Relaxed structures from a DFT study of the Ta-terminated rock-salt TaN(111) / MnP-type NiSi(010) junction

They can include metastable forms and reference structures, such as a clean host or a free molecule. Learned potentials proposed many of the starting structures, and made any amorphous part.

The stack (N40Ni42Si42Ta40), relaxed in r2SCAN under constraints:
164
Lattice="5.4775 0 0 0 15.4389 0 0 0 35" pbc="T T F"
N 3.526 0 6.5
N 0.788 1.544 6.5
N 3.526 3.088 6.5
N 0.788 4.632 6.5
N 3.526 6.176 6.5
N 0.788 7.719 6.5
N 3.526 9.263 6.5
N 0.788 10.807 6.5
N 3.526 12.351 6.5
N 0.788 13.895 6.5
Ta 1.716 0 7.76
Ta 4.455 1.544 7.76
Ta 1.716 3.088 7.76
Ta 4.455 4.632 7.76
Ta 1.716 6.176 7.76
Ta 4.455 7.719 7.76
Ta 1.716 9.263 7.76
Ta 4.455 10.807 7.76
Ta 1.716 12.351 7.76
Ta 4.455 13.895 7.76
N 5.384 0 9.019
N 2.645 1.544 9.019
N 5.384 3.088 9.019
N 2.645 4.632 9.019
N 5.384 6.176 9.019
N 2.645 7.719 9.019
N 5.384 9.263 9.019
N 2.645 10.807 9.019
N 5.384 12.351 9.019
N 2.645 13.895 9.019
Ta 3.573 0 10.279
Ta 0.835 1.544 10.279
Ta 3.573 3.088 10.279
Ta 0.835 4.632 10.279
Ta 3.573 6.176 10.279
Ta 0.835 7.719 10.279
Ta 3.573 9.263 10.279
Ta 0.835 10.807 10.279
Ta 3.573 12.351 10.279
Ta 0.835 13.895 10.279
N 1.763 0 11.539
N 4.502 1.544 11.539
N 1.763 3.088 11.539
N 4.502 4.632 11.539
N 1.763 6.176 11.539
N 4.502 7.719 11.539
N 1.763 9.263 11.539
N 4.502 10.807 11.539
N 1.763 12.351 11.539
N 4.502 13.895 11.539
Ta 5.431 0 12.799
Ta 2.692 1.544 12.799
Ta 5.431 3.088 12.799
Ta 2.692 4.632 12.799
Ta 5.431 6.176 12.799
Ta 2.692 7.719 12.799
Ta 5.431 9.263 12.799
Ta 2.692 10.807 12.799
Ta 5.431 12.351 12.799
Ta 2.692 13.895 12.799
N 1.009 1.541 14.042
N 0.894 10.892 14.017
N 3.621 12.366 13.996
N 0.903 13.885 14.027
N 3.47 3.102 14.081
N 0.899 4.638 14.083
N 3.65 6.139 14.05
N 0.912 7.623 14.054
N 3.474 9.268 14.076
N 3.54 15.433 14.07
Ta 4.611 1.546 15.089
Ta 4.476 7.772 15.239
Ta 4.49 10.773 15.197
Ta 4.486 4.551 15.343
Ta 1.542 9.269 15.322
Ta 1.874 12.357 15.301
Ta 4.498 13.892 15.251
Ta 1.898 6.14 15.38
Ta 1.766 15.368 15.387
Ta 1.743 3.103 15.488
Ni 0.644 7.461 17.205
Ni 0.664 13.625 17.195
Si 0.782 11.193 17.333
Si 0.389 0.94 17.425
Ni 3.825 2.125 17.433
Si 0.452 5.143 17.39
Ni 3.883 6.292 17.434
Si 2.77 8.299 17.374
Ni 4.748 9.5 17.441
Ni 4.074 12.128 17.418
Si 2.9 14.038 17.418
Si 2.827 4.175 17.539
Si 3.488 0.376 19.042
Ni 1.315 9.589 19.015
Si 3.456 10.498 19.019
Ni 1.99 12.259 19.033
Ni 1.846 2.001 19.083
Si 5.151 2.9 19.141
Ni 1.976 7.064 19.25
Si 5.177 7.875 19.185
Si 5.256 13.162 19.202
Ni 1.292 14.928 19.154
Ni 1.293 4.473 19.337
Si 3.434 5.393 19.48
Si 0.753 11.254 20.715
Si 0.726 1.005 20.79
Si 2.489 8.741 20.791
Ni 4.685 9.584 20.776
Ni 4.006 12.139 20.786
Si 2.492 13.85 20.784
Ni 4.662 14.751 20.797
Ni 4.017 1.818 20.891
Si 2.525 3.473 20.907
Si 0.697 6.121 20.875
Ni 4.001 7.05 20.944
Ni 4.713 4.38 20.979
Si 3.442 0.2 22.517
Ni 1.961 1.906 22.534
Ni 1.258 4.506 22.546
Ni 1.953 7.122 22.533
Si 5.276 8.002 22.547
Ni 1.278 9.694 22.493
Si 3.463 10.542 22.487
Ni 1.94 12.23 22.477
Si 5.235 13.104 22.483
Ni 1.259 14.796 22.499
Si 5.281 2.767 22.554
Si 3.408 5.388 22.565
Si 0.71 0.978 24.194
Ni 4.006 1.854 24.194
Si 2.509 3.551 24.194
Ni 4.69 4.427 24.194
Si 0.71 6.125 24.194
Ni 4.006 7 24.194
Si 2.509 8.698 24.194
Ni 4.69 9.573 24.194
Si 0.71 11.271 24.194
Ni 4.006 12.146 24.194
Si 2.509 13.844 24.194
Ni 4.69 14.72 24.194
Si 3.449 0.238 25.876
Ni 1.952 1.936 25.876
Si 5.247 2.812 25.876
Ni 1.267 4.509 25.876
Si 3.449 5.385 25.876
Ni 1.952 7.082 25.876
Si 5.247 7.958 25.876
Ni 1.267 9.656 25.876
Si 3.449 10.531 25.876
Ni 1.952 12.229 25.876
Si 5.247 13.104 25.876
Ni 1.267 14.802 25.876
Si 0.71 0.978 27.559
Ni 4.006 1.854 27.559
Si 2.509 3.551 27.559
Ni 4.69 4.427 27.559
Si 0.71 6.125 27.559
Ni 4.006 7 27.559
Si 2.509 8.698 27.559
Ni 4.69 9.573 27.559
Si 0.71 11.271 27.559
Ni 4.006 12.146 27.559
Si 2.509 13.844 27.559
Ni 4.69 14.72 27.559
